Calculated properties

Within r2SCAN, tetragonal Ag$_{5}$ZnIn in #123 is found to have a cell parameter a of 4.261 angstrom and a lattice constant c of 7.105 angstrom. Within r2SCAN, a Se-on-Sb substitution (site 1 of 8) in monoclinic In$_{3}$Ga$_{4}$AlSb$_{8}$ in #6 (1 in every 16 substituted) is found to have a cell parameter a of 7.733 angstrom, a b of 4.464 angstrom, a lattice constant c of 14.69 angstrom, an average distance from the dopant site to its 4 nearest neighbors of 2.713 angstrom and a ΔV$_{atom}$/V$_{atom}$ of -0.053 %. Within r2SCAN, rhombohedral Ga$_{4}$N$_{3}$P in #160 is found to have a cell parameter a of 3.335 angstrom, a lattice constant c of 33.23 angstrom, a D$_{calc}$ of 5.479 g/cm³, a nearest-neighbor distance averaged over all atoms of 1.991 angstrom and a separation of the closest pair of atoms of 1.942 angstrom. Within r2SCAN, a Cd-on-Hg substitution in monoclinic BeHg$_{2}$Te$_{3}$ in #8 (1 in every 12 substituted) is found to have a cell parameter a of 7.645 angstrom, a b of 13.20 angstrom, a lattice constant c of 7.230 angstrom, an average distance from the dopant site to its 4 nearest neighbors of 2.835 angstrom and a ΔV$_{atom}$/V$_{atom}$ of 0.015 %. A Sn-on-Fe substitution (4-fold site) in tetragonal triiron tetraoxide in #141 (1 in every 12 substituted) was studied in r2SCAN, where its cell parameter a equals 6.010 angstrom, its lattice constant c equals 8.490 angstrom, its average distance from the dopant site to its 4 nearest neighbors equals 1.977 angstrom and its ΔV$_{atom}$/V$_{atom}$ equals 1.622 %. orthorhombic Ca$_{2}$PtAu in #38 was studied in r2SCAN, where its cell parameter a equals 4.476 angstrom, its b equals 3.964 angstrom and its lattice constant c equals 10.77 angstrom. Within HSE06+D3, monoclinic Mo$_{2}$S$_{3}$Te in #12 is found to have a cell parameter a of 26.71 angstrom, a b of 3.220 angstrom, a lattice constant c of 5.544 angstrom, a D$_{calc}$ of 5.874 g/cm³, a nearest-neighbor distance averaged over all atoms of 2.430 angstrom and a conventional unit-cell parameter β of 99.80 °. Within r2SCAN, Cr substituting for Fe in a sheet of Fe2Ga2S5 (1 in 8) (remark: not the ground state) is found to have a cell parameter a of 3.560 angstrom, a thickness between the outermost atoms of 11.43 angstrom, an average distance from the dopant site to its 7 nearest neighbors of 2.473 angstrom and a relative change in area per atom of 2.339 %. Within r2SCAN, a Hg-on-Cd substitution (4-fold site) in orthorhombic Cd$_{2}$OS in #62 (1 in every 16 substituted) is found to have a cell parameter a of 5.791 angstrom, a b of 3.721 angstrom, a lattice constant c of 13.98 angstrom, an average distance from the dopant site to its 2 nearest neighbors of 2.262 angstrom and a ΔV$_{atom}$/V$_{atom}$ of -0.600 %. A Ge-on-Mg substitution in rocksaline MgMoN$_{2}$ (1 in every 8 substituted) was studied in r2SCAN, where its cell parameter a equals 2.916 angstrom, its lattice constant c equals 10.64 angstrom, its average distance from the dopant site to its 6 nearest neighbors equals 2.193 angstrom and its ΔV$_{atom}$/V$_{atom}$ equals 1.491 %. LaCoIrGe2 in I-4m2 was studied in r2SCAN, where its cell parameter a equals 4.111 angstrom, its lattice constant c equals 10.63 angstrom, its D$_{calc}$ equals 9.901 g/cm³, its nearest-neighbor distance averaged over all atoms equals 2.577 angstrom and its separation of the closest pair of atoms equals 2.417 angstrom. A Si-on-Al substitution (next to 2 As and 2 P) in orthorhombic Al$_{2}$GaP$_{2}$As in #44 (1 in every 10 substituted) was studied in r2SCAN, where its cell parameter a equals 3.896 angstrom, its b equals 3.893 angstrom, its lattice constant c equals 16.59 angstrom, its average distance from the dopant site to its 4 nearest neighbors equals 2.328 angstrom and its ΔV$_{atom}$/V$_{atom}$ equals -1.022 %. Within r2SCAN, Hf substituting for Y in MgY2Sn9 in P4/mmm (1 in 4) is found to have a cell parameter a of 4.640 angstrom, a lattice constant c of 14.17 angstrom, an average distance from the dopant site to its 12 nearest neighbors of 3.274 angstrom and a ΔV$_{atom}$/V$_{atom}$ of -1.297 %. Pb substituting for Sb in Y6FeSb2 in P-62m (1 in 6) was studied in PBEsol, where its cell parameter a equals 8.118 angstrom, its lattice constant c equals 4.109 angstrom, its average distance from the dopant site to its 9 nearest neighbors equals 3.222 angstrom and its ΔV$_{atom}$/V$_{atom}$ equals 0.552 %. Within r2SCAN, Ga substituting for Cd in CdBi2 in I4122 (1 in 8) is found to have a cell parameter a of 8.896 angstrom, a lattice constant c of 5.281 angstrom, an average distance from the dopant site to its 4 nearest neighbors of 2.905 angstrom and a ΔV$_{atom}$/V$_{atom}$ of -0.504 %. Within r2SCAN, Se substituting for I in La5Sn3I in P63/mcm (1 in 4) is found to have a cell parameter a of 9.751 angstrom, a lattice constant c of 7.183 angstrom, an average distance from the dopant site to its 8 nearest neighbors of 3.194 angstrom and a ΔV$_{atom}$/V$_{atom}$ of -0.489 %. Within r2SCAN, tetragonal PdCuSn in #139 is found to have a cell parameter a of 3.855 angstrom and a lattice constant c of 13.42 angstrom. Within r2SCAN+D3(BJ), trigonal Bi$_{5}$SbS$_{4}$Te$_{5}$ in #156 is found to have a cell parameter a of 4.211 angstrom and a lattice constant c of 29.69 angstrom. Ge substituting for Si (9-fold site) in MgRh6Si4 in P-6m2 (1 in 12) was studied in r2SCAN, where its cell parameter a equals 7.014 angstrom, its lattice constant c equals 3.644 angstrom, its average distance from the dopant site to its 9 nearest neighbors equals 2.515 angstrom and its ΔV$_{atom}$/V$_{atom}$ equals 0.630 %. hexagonal Y$_{3}$Rh$_{2}$Zn$_{3}$ in #189 was studied in r2SCAN, where its cell parameter a equals 6.962 angstrom, its lattice constant c equals 3.879 angstrom, its D$_{calc}$ equals 6.820 g/cm³, its nearest-neighbor distance averaged over all atoms equals 2.788 angstrom and its average bond length from Zn to its 10 closest atoms equals 2.993 angstrom. rhombohedral CaZn$_{2}$TeO$_{6}$ in #146 was studied in r2SCAN, where its cell parameter a equals 5.329 angstrom and its lattice constant c equals 14.40 angstrom. MnIrCoGe in F-43m was studied in r2SCAN, where its cell parameter a equals 5.924 angstrom. Within PBEsol, SrNi4Cu8 in C2/m is found to have a cell parameter a of 9.591 angstrom, a b of 8.349 angstrom and a lattice constant c of 4.730 angstrom. Experiment gives Ca2N (R-3m) a = 3.638 Å (anti-CdCl2 type). Ca2N in R-3m was studied in r2SCAN, where its cell parameter a equals 3.592 angstrom and its lattice constant c equals 19.31 angstrom. Within r2SCAN, a Zn-on-In substitution in trigonal InSnSb in #156 (1 in every 9 substituted) is found to have a cell parameter a of 4.312 angstrom, a lattice constant c of 5.445 angstrom, an average distance from the dopant site to its 6 nearest neighbors of 3.105 angstrom and a ΔV$_{atom}$/V$_{atom}$ of -1.505 %. Within r2SCAN+D3(BJ), Ga substituting for Sn (next to 2 S and 4 Se) in HfSnSSe3 in P2/m (1 in 4) is found to have a cell parameter a of 6.621 angstrom, a b of 3.708 angstrom, a lattice constant c of 12.01 angstrom, an average distance from the dopant site to its 6 nearest neighbors of 2.653 angstrom and a ΔV$_{atom}$/V$_{atom}$ of -2.841 %. Mn substituting for In in wurtzite InN in P63mc (1 in 18) was studied in r2SCAN, where its cell parameter a equals 3.526 angstrom, its lattice constant c equals 5.710 angstrom, its average distance from the dopant site to its 4 nearest neighbors equals 1.998 angstrom and its ΔV$_{atom}$/V$_{atom}$ equals -1.388 %. Within r2SCAN+D3(BJ), trigonal Hf$_{3}$ZrSe$_{3}$Te$_{5}$ in #156 is found to have a cell parameter a of 3.895 angstrom and a lattice constant c of 26.28 angstrom. Within r2SCAN, tetragonal ZnAl$_{5}$S$_{8}$ in #119 is found to have a cell parameter a of 7.085 angstrom and a lattice constant c of 10.02 angstrom. A Zr-on-Bi substitution in rhombohedral Ca$_{2}$BiTaO$_{6}$ in #148 (1 in every 4 substituted) was studied in r2SCAN, where its cell parameter a equals 5.842 angstrom, its lattice constant c equals 13.89 angstrom, its average distance from the dopant site to its 6 nearest neighbors equals 2.142 angstrom and its ΔV$_{atom}$/V$_{atom}$ equals -2.734 %. tetragonal Ti$_{3}$MoRu$_{2}$ in #123 was studied in r2SCAN, where its cell parameter a equals 3.078 angstrom, its lattice constant c equals 9.396 angstrom, its D$_{calc}$ equals 8.238 g/cm³, its nearest-neighbor distance averaged over all atoms equals 2.672 angstrom and its separation of the closest pair of atoms equals 2.659 angstrom. Within r2SCAN, tetragonal VMo$_{8}$ in #139 is found to have a cell parameter a of 9.393 angstrom, a lattice constant c of 3.134 angstrom, a D$_{calc}$ of 9.833 g/cm³, a nearest-neighbor distance averaged over all atoms of 2.701 angstrom and a separation of the closest pair of atoms of 2.698 angstrom.